At the r²SCAN level, ScNi15Zn4 (space group P4/mmm) shows a maximum ρλ over the transport axes of 26.1 ×10⁻¹⁶ Ω m² and a spin polarization of the current of 24 %.

At the r²SCAN+U level, LiCdCoF6 (space group C2/c) shows an electron effective mass along a of 8.8 m0 and an electron effective mass along the b axis of 15 m0.